Computed values

Q: What does r2SCAN, with a core hole give for Pd3Ni2 (P-1) (element: Ni)?
A: The mean EB(Ni 2p3/2) with the core hole included is 851.55 eV and the maximum Ni 2p3/2 BE difference between sites is 0.04 eV.